Calculated properties

With r²SCAN+U, we obtain for orthorhombic V3O4F2 (No. 31) a bulk modulus B0 of 191 GPa.
With HSE06, we obtain for LiO2 (Cccm) a maximum magnetic moment on an individual atom of 0.30 μ_B and a magnetisation μ0M of 0.00 T.
With r²SCAN+rVV10, we obtain for Zn2(CO3)S (P21/c) a volume of 13 Å^3/atom.
With HSE06+D3, we obtain for hexagonal Tl2In2Se3 (No. 189) a computed bandgap energy of 0.2 eV.